crystal, symmetry, theory, result
Zr2NbSe2Te4, P3m1, r2SCAN+D3(BJ), density 6.335 g/cm3; ⟨d_NN⟩ 2.796 angstrom; unit-cell parameter a 3.801 angstrom; average distance from the Zr site to its 6 nearest neighbors 2.786 angstrom
RbCsAg2Te2, P-3m1, DFT-HSE06, density 5.200 g/cm3; ⟨d_NN⟩ 3.159 angstrom; unit-cell parameter a 4.839 angstrom; lattice parameter c 10.85 angstrom; average distance from the Cs site to its 12 nearest neighbors 3.972 angstrom
Sr4Bi2Se, I4/mmm, DFT-PBEsol, density 5.183 g/cm3; ⟨d_NN⟩ 3.027 angstrom; unit-cell parameter a 5.591 angstrom; lattice parameter c 17.37 angstrom; average distance from the Se site to its 5 nearest neighbors 2.859 angstrom
NiAg6, I4/mmm, DFT-r2SCAN, density 10.31 g/cm3
ordered Ga0.5Al0.5Sb, Pmm2, DFT-HSE06, density 4.844 g/cm3; ⟨d_NN⟩ 2.664 angstrom; unit-cell parameter a 4.353 angstrom; b-axis lattice constant 4.353 angstrom; lattice parameter c 18.47 angstrom
ErAlB2O6, R-3, DFT-PBEsol, density 5.362 g/cm3; ⟨d_NN⟩ 1.525 angstrom; unit-cell parameter a 4.690 angstrom; lattice parameter c 15.21 angstrom; average distance from the Er site to its 6 nearest neighbors 2.280 angstrom
VMoSi, Pnma, DFT-r2SCAN, density 6.810 g/cm3; ⟨d_NN⟩ 2.460 angstrom; unit-cell parameter a 6.532 angstrom; b-axis lattice constant 3.262 angstrom; lattice parameter c 8.010 angstrom; average distance from the V site to its 9 nearest neighbors 2.725 angstrom
Ir3Ni2Cu, P3m1, DFT-r2SCAN, density 16.29 g/cm3; ⟨d_NN⟩ 2.556 angstrom; unit-cell parameter a 2.676 angstrom; lattice parameter c 12.45 angstrom; average distance from the Ir site to its 12 nearest neighbors 2.648 angstrom